Simulation summary

- PbHfO$_2$S [No. 123], at 10 GPa: rev-vdW-DF2 (remark: doubtful) hole mass (harmonic mean over directions) 0.268 m_e
- ordered Ge$_{0.75}$Si$_{0.25}$ [No. 160]: r2SCAN hole mass (harmonic mean over directions) 0.106 m_e